DFT results

Compound & System & Functional & Remark & Dissociation energy at 0 K [eV] \\
\hline
the gas-phase dissociation Se(NEt2)(OH)⁺ → Se(NEt2) + OH⁺ & - & ωB97M-V//ωB97X-D3(BJ) & not checked against measurements; the ion is at best metastable & 7.96 \\
gas-phase dissociation Co(acac)(C2H4)⁺ → Co(acac)⁺ + C2H4 & acac: acetylacetonato & ωB97M-V//ωB97X-D3(BJ) & not checked against measurements & 1.68 \\
gas-phase dissociation Se(NH2)(OtBu)⁻ → Se(OtBu) + NH2⁻ & - & ωB97M-V//ωB97X-D3(BJ) & not checked against measurements & 2.11 \\
gas-phase dissociation MnCp(CO)2(PH3)⁺ → MnCp(CO)2⁺ + PH3 & - & ωB97M-V//ωB97X-D3(BJ) & not checked against measurements; the double hybrid and the other functionals disagree; a ground state's spin is unsure & 1.27 \\
the gas-phase dissociation BCl2(hfac)⁺ → BCl(hfac) + Cl⁺ & hfac: hexafluoroacetylacetonato & ωB97M-V//ωB97X-D3(BJ) & not checked against measurements & 5.52 \\
gas-phase dissociation Co(EtCp)(OH)⁻ → Co(EtCp)⁻ + OH & - & ωB97M-V//ωB97X-D3(BJ) & not checked against measurements & 4.53 \\
the gas-phase dissociation AsCl2(NiPr2)⁺ → AsCl(NiPr2)⁺ + Cl & - & ωB97M-V//ωB97X-D3(BJ) & not checked against measurements; the ion is at best metastable & 1.91 \\
the gas-phase dissociation P(OH)(OiPr)2⁻ (in loosely held pieces) → P(OiPr)2⁻ + OH & - & ωB97M-V//ωB97X-D3(BJ) & not checked against measurements & 3.90 \\
gas-phase dissociation Co(tBu-dad)2⁺ → Co(tBu-dad)⁺ + tBu-dad & tBu-dad: 1,4-di-tert-butyl-1,4-diazabutadiene & ωB97M-V//ωB97X-D3(BJ) & not checked against measurements; spin-contaminated & 3.21 \\
gas-phase dissociation ScH(NEtMe)2⁻ → Sc(NEtMe)2 + H⁻ & - & ωB97M-V//ωB97X-D3(BJ) & not checked against measurements & 2.73 \\
dissociation of Co(CF3)(CO)3⁺ into Co(CF3)(CO)2 and CO⁺ in the gas phase & - & ωB97M-V//ωB97X-D3(BJ) & not checked against measurements; a ground state's spin is unsure & 7.40 \\
gas-phase dissociation HfBr(NMe2)2⁺ → HfBr(NMe2) + NMe2⁺ (rearranged) & - & ωB97M-V//ωB97X-D3(BJ) & not checked against measurements; the spin-orbit correction may lower a closed shell slightly too much & 3.62 \\
gas-phase dissociation Mo(NtBu)2(NMe2)2⁺ → Mo(NtBu)2(NMe2) + NMe2⁺ (rearranged) & - & ωB97M-V//ωB97X-D3(BJ) & not checked against measurements & 1.95 \\
the gas-phase dissociation P(SiMe3)Cl2⁻ → PCl2 + SiMe3⁻ & - & ωB97M-V//ωB97X-D3(BJ) & not checked against measurements & 3.26 \\
gas-phase dissociation Mn(iPr-amd)2⁻ → Mn(iPr-amd)⁻ + iPr-amd & iPr-amd: N,N'-diisopropylacetamidinato & ωB97M-V//ωB97X-D3(BJ) & not checked against measurements; the ion is at best metastable & 3.06 \\
gas-phase dissociation Cu(nacnac)(OH2)⁺ → Cu(nacnac) + H2O⁺ & nacnac: N,N'-dimethyl-2,4-pentanediiminato & ωB97M-V//ωB97X-D3(BJ) & not checked against measurements; a structure keeps a stray imaginary mode & 6.74 \\
gas-phase dissociation PtCpMe3⁺ → PtCpMe2⁺ + CH3 & - & ωB97M-V//ωB97X-D3(BJ) & not checked against measurements & 1.48 \\
gas-phase dissociation BH(iPr)2⁺ → BH(iPr) + iPr⁺ & - & ωB97M-V//ωB97X-D3(BJ) & not checked against measurements & 2.39 \\
gas-phase dissociation MnCp(CO)2(PF3)⁺ → MnCp(CO)2⁺ + PF3 & - & ωB97M-V//ωB97X-D3(BJ) & not checked against measurements; the double hybrid and the other functionals disagree; a ground state's spin is unsure & 0.96 \\
gas-phase dissociation SiCl3(iPr-amd)⁺ → SiCl3⁺ + iPr-amd & iPr-amd: N,N'-diisopropylacetamidinato & ωB97M-V//ωB97X-D3(BJ) & not checked against measurements & 3.87 \\
gas-phase dissociation YEt2(NH2)⁺ (rearranged) → YEt(NH2) + C2H5⁺ & - & ωB97M-V//ωB97X-D3(BJ) & not checked against measurements & 3.77 \\
the gas-phase dissociation W(CO)5(CNMe)⁻ (in loosely held pieces) → W(CO)5 + CNMe⁻ (as loosely held pieces) & CNMe: methyl isocyanide & ωB97M-V//ωB97X-D3(BJ) & not checked against measurements & 2.64 \\
gas-phase dissociation SeH(hmds)⁺ → SeH⁺ + hmds & hmds: bis(trimethylsilyl)amido & ωB97M-V//ωB97X-D3(BJ) & not checked against measurements & 4.94 \\
gas-phase dissociation Co(MeCp)(C4H6)⁺ → Co(MeCp) + 1,3-C4H6⁺ & ligand: butadiene & ωB97M-V//ωB97X-D3(BJ) & not checked against measurements; the double hybrid and the other functionals disagree & 4.74 \\
gas-phase dissociation SbCl2(NHtBu)⁻ → SbCl(NHtBu) + Cl⁻ & - & ωB97M-V//ωB97X-D3(BJ) & not checked against measurements & 1.40 \\
gas-phase dissociation GeF(hmds)⁻ → GeF + hmds⁻ & hmds: bis(trimethylsilyl)amido & ωB97M-V//ωB97X-D3(BJ) & not checked against measurements & 2.08 \\
breakup of the free Ru(PF3)5⁻ ion into separated Ru(PF3)4 and PF3⁻ fragments & - & ωB97M-V//ωB97X-D3(BJ) & not checked against measurements & 3.50 \\
gas-phase dissociation LaCp2(SiH3)⁺ (rearranged) → LaCp(SiH3) + Cp⁺ & - & ωB97M-V//ωB97X-D3(BJ) & not checked against measurements & 6.10 \\
the gas-phase dissociation Ru(CO)4(py)⁺ → Ru(CO)3(py)⁺ + CO & py: pyridine & ωB97M-V//ωB97X-D3(BJ) & not checked against measurements; far from the other functionals & 0.91 \\
the gas-phase dissociation AsMe2(SMe)⁺ → AsMe2 + SMe⁺ (rearranged) & - & ωB97M-V//ωB97X-D3(BJ) & not checked against measurements & 2.51 \\
gas-phase dissociation Fe(C2Me2)(CO)4⁻ (in loosely held pieces) → Fe(C2Me2)(CO)3⁻ + CO & C2Me2: 2-butyne & ωB97M-V//ωB97X-D3(BJ) & not checked against measurements; the double hybrid and the other functionals disagree & 0.30 \\